First-principles data

At the r2SCAN+rVV10 level, CeAuSb$_{2}$ [P4/nmm, tetragonal] shows a heat of formation of -0.81 eV atom⁻¹. According to r2SCAN meta-GGA, Ca$_{6}$Al$_{3}$Si$_{8}$N$_{18}$ [P1, triclinic] has a heat of formation of -1.38 eV atom⁻¹. At the r2SCAN meta-GGA level, La$_{2}$NiSn$_{6}$ [Amm2, orthorhombic] shows a heat of formation of -0.58 eV atom⁻¹. According to r2SCAN meta-GGA, La$_{3}$Mg$_{3}$Ga$_{8}$ [Immm, orthorhombic] has a heat of formation of -0.56 eV atom⁻¹. At the r2SCAN meta-GGA level, ScHfFeRu [F-43m] shows a heat of formation of -0.35 eV atom⁻¹. According to r2SCAN meta-GGA, marcasite-type MnSb2 [Pnnm] has a heat of formation of -0.11 eV atom⁻¹. According to r2SCAN+rVV10, C$_{6}$H$_{9}$N$_{5}$O$_{4}$ [P$\bar{1}$, triclinic] has a heat of formation of -0.51 eV atom⁻¹. According to r2SCAN meta-GGA, NaGaP [C2/m, monoclinic] has a heat of formation of -0.50 eV atom⁻¹.